Calculated properties

AlCdAsTe (R3m) by r2SCAN meta-GGA → ΔE_f -0.5 eV per atom
Ag2KTe2 (I4/mmm) by r2SCAN+rVV10 → ΔE_f -0.5 eV per atom